First-principles data

compound & symmetry & case & theory & remark & result \\
\hline
Co2 Ni1 Te4 & I4$_{1}$/amd & - & r2SCAN+rVV10 & - & DOS within ~0.4 eV of E$_{F}$ 0.416 states/eV per atom \\
Hf1 Pt1 Se6 Sn1 & R3 & 2D slab, 2-layer & HSE06+D3(BJ) & - & computed E$_{gap}$ 1.56 eV \\
S1 Se2 Te1 Ti1 Zr1 & P2/m & - & rev-vdW-DF2 & - & DOS within ~0.4 eV of E$_{F}$ 0.344 states/eV per atom; excess enthalpy over a mechanical mixture of P2/m ZrTiSe$_{2}$S$_{2}$ and P2/m ZrTiTe$_{2}$Se$_{2}$ 5.975 meV/atom \\
(11$\bar{2}$0) Co1 Ir2 Zn1 surface & R3m & film thickness 6.7 Å & r²SCAN & doubtful & E$_{vac}$ − E$_{F}$ 4.44 eV \\
Mg2ZnO3 & P4/nmm & (001) surface, 12.7 Å film & HSE & - & computed E$_{gap}$ 3.14 eV \\
Fe$_{3}$Al (triiron aluminide) & P6$_{3}$/mmc & (0001) surface, film thickness 10.3 Å & GGA-PBEsol & - & net spin moment 1.67 Bohr magnetons per atom \\
Al1 Ga1 In1 P3 & Pm & neutral indium on the phosphorus site (next to 1 Al, 1 Ga and 2 In), 24-atom simulation cell, with respect to the elemental phases & HSE & doubtful: it includes the strain energy of another functional's geometry & defect formation energy 3.60 eV \\
Hf2 S8 Ta1 Zr1 & P2/m & - & rev-vdW-DF2 & - & DOS within ~0.4 eV of E$_{F}$ 0.286 states/eV per atom \\
Ga1 I3 Na2 & Immm & iodine-site sulfur (site 2 of 2), substituted fraction x = 1/27 & HSE & - & computed widest DOS gap near the Fermi level E$_{F}$ 2.423 eV; total spin moment m$_{s}$ of the cell 1 Bohr magnetons; largest local magnetic moment (spin contribution) 0.154 Bohr magnetons \\
(11$\bar{2}$0) Ga1 H1 Rb1 Sb1 surface & P3m1 & film thickness 4.4 Å & N12 & - & valence band maximum below the vacuum level 3.50 eV \\
Ga2 Mg1 Ti1 & P4/mmm & magnesium-site aluminum, substituted fraction x = 1/8 & MS-B86bl & - & DOS within ~0.4 eV of E$_{F}$ 0.425 states/eV per atom \\
(0 1 0) Co1 Ni3 Pd1 surface & Cm & film thickness 6.4 Å & GGA-PBEsol & - & surface energy 2.42 J m-2 \\